r²SCAN+rVV10 run on Ta(NMe2)5 adsorbed on bare RuAl(110), molecularly adsorbed at 1.00 per nm² (remark: at best metastable, as a reacted form is lower in r2SCAN+rVV10) finished: net Bader charge on the adsorbate = -0.32 e, work function change on adsorption = -1.67 eV
HSE06 on r²SCAN geometries run on amorphous InGaZnO4, Ga atom (bonded to 4 O; 3.98 Å from the defect) at interstitial H (charge -1; as H on metal; nearest metals Zn at 1.7 Å, Ga at 1.7 Å, Ga at 3.1 Å, In at 3.4 Å and In at 3.4 Å) (remark: such values missed their lab check; a learned potential made the glass; usually not the lowest form at this charge; includes a lasting rearrangement of the glass) finished: quadrupole coupling C_Q of ⁷¹Ga = 11.8 MHz
HSE06 on r²SCAN+rVV10 geometries run on anatase TiO2 co-doped with 1 Sc on Ti and 1 F on O sites per 16 formula units, fully optimized lattice, most stable atomic arrangement found (remark: the same calculation in r2SCAN+rVV10 missed its lab check; these methods wrongly put other TiO2 phases below rutile) finished: energy relative to the rutile phase = -78.2 meV per formula unit
ωB97M-V//ωB97X-D3(BJ) run on gas-phase dissociation Htfac⁺ (rearranged) → tfac + H⁺, parent molecule: trifluoroacetylacetone (enol), tfac: the neutral radical of the trifluoroacetylacetonato ligand (remark: not checked against measurements) finished: dissociation energy at 0 K = 8.19 eV
r²SCAN+rVV10 run on bare α-quartz SiO2(0001), closed by siloxane bridges, band of the Hf-O stretch of O bonded to Hf and Si (mixed with the Si-O stretch of O bonded to Hf and Si; one mode per cell) at the reacting site after the step Hf(NEtMe)4 → Hf(NEtMe)3* + NEtMe*, slab model with a cell area of 1.4 nm² (remark: not checked against measurements; the product may have lower forms) finished: infrared intensity (per cell, field normal to the surface) = 190 km/mol
a collision-limit estimate on ωB97M-V//PBE0-D3(BJ) run on gas-phase reaction SBr2 → SBr + Br (remark: not checked against measurements) finished: log10 of an upper bound on the high-pressure rate constant in s⁻¹ (200 °C) = -5.9, log10 of an upper bound on the high-pressure rate constant in s⁻¹ (300 °C) = -2.1, log10 of an upper bound on the high-pressure rate constant in s⁻¹ (400 °C) = 0.5
RPBE run on Re substituting for Mo at the Σ3 (111)[1-10] symmetric tilt grain boundary in bcc Mo, 0 K tensile test normal to the GB at fixed cross section, one Re solute per 0.17 nm² of GB, bicrystal model with 30 sites, 4.5 Å smallest width and 14 Å GB spacing, elongation relative to the clean bicrystal, tension positive finished: normal stress (at 0% strain) = -0.2 GPa, normal stress (at 3% strain) = 8.9 GPa, normal stress (at 6% strain) = 16.5 GPa, normal stress (at 9% strain) = 22.4 GPa, normal stress (at 12% strain) = 27.1 GPa, normal stress (at 15% strain) = 30.7 GPa
RPBE run on fcc Au, interstitial H (H_i) diffusion, path: the lowest for long-range travel (remark: the same calculation in PBEsol missed its lab check) finished: lowest principal value of the saddle's elastic dipole less the ground state's orientation average (positive if it expands the crystal) = -0.6 eV, middle principal value of the saddle's elastic dipole less the ground state's orientation average (positive if it expands the crystal) = -0.3 eV, highest principal value of the saddle's elastic dipole less the ground state's orientation average (positive if it expands the crystal) = -0.1 eV
ωB97M-V//ωB97X-D3(BJ) run on Co(CO)2⁻ + F dissociation channel of isolated CoF(CO)2⁻ (remark: not checked against measurements; unsure, as CCSD(T) disagrees; spin-contaminated; a ground state's spin is unsure) finished: dissociation energy at 0 K = 5.41 eV
DFT-r2SCAN run on a C dangling bond (backed by three C, a C on a Si site of the top layer) near the interface of SiO2 on the polar faces of 4H-SiC (model 4), 0.9 Å into the 4H-SiC from interface 1, the Si face, (0001), of 4H-SiC against SiO2, total charge 0, reaction: C-H + H2O → C-OH + H2 (remark: one path at one site in one model; not checked against measurements) finished: energy of the initial state relative to the neutral passivated site alone and H2O in the gas = 0.02 eV, energy of the transition state relative to the neutral passivated site alone and H2O in the gas = 4.70 eV
DFT (LDA) run on rock-salt BeO (remark: this method missed its lab check; the rock-salt cell is probably only metastable; the soft mode is very sensitive to the pseudopotentials) finished: static dielectric constant (at 0 K) = 232
rev-vdW-DF2 run on Si-terminated IrSi(011) with one Ir atom 3.5 Å below the surface replaced by Ga, lattice parameters b < a < c (remark: a whole plane shifted sideways, so it may depend on the slab's size) finished: height of Ga above the clean surface's top atoms = -3.28 Å, displacement of Ga from the lattice site = 0.24 Å, distance from Ga to the nearest Si = 2.51 Å, distance from Ga to the nearest Ir = 2.64 Å, Bader charge of Ga = 0.52 e, largest displacement of a host atom = 0.41 Å
ωB97M(2)//PBE0-D3(BJ) run on gas-phase reaction Y(NEtMe)3 + NH3 → Y(NH2)(NEtMe)2 + HNEtMe (remark: not checked against measurements) finished: reaction enthalpy at 298 K = -0.9 kJ/mol
rev-vdW-DF2 run on uncoated Cu2O(111) substrate, ordered monolayer of the phosphonic acid C7H9O3P (R-PO(OH)2 → RPO3H* + H*, R = benzyl, H* on a surface anion) (remark: this kind of calculation missed its lab check; a non-stoichiometric surface may be more stable; at one density or more, not every molecule is bonded to the surface; at one density or more, protons moved, so the layer isn't quite the equation's product; at one density or more, includes a rearrangement of the surface) finished: packing density with the lowest energy per molecule (out of 3.23 and 4.84) = 3.23 molecules/nm²
r²SCAN+rVV10 run on polar orthorhombic (Pca21) ZrO2 with La on 6.25% of the cation sites and compensating vacancies on 1.56% of the O sites, (001) film at +2% biaxial strain, one quasi-random Zr30La2O63 cell finished: mean Born effective charge of La = 4.28 e, mean Born effective charge of Zr = 5.34 e, mean Born effective charge of O = -2.68 e
B2GP-PLYP-D3(BJ)//ωB97X-D3(BJ) run on gas-phase dissociative ionization e⁻ + ZrCpBr2 → ZrCpBr⁺ + Br + 2 e⁻ (remark: not checked against measurements) finished: thermochemical threshold energy at 0 K = 10.88 eV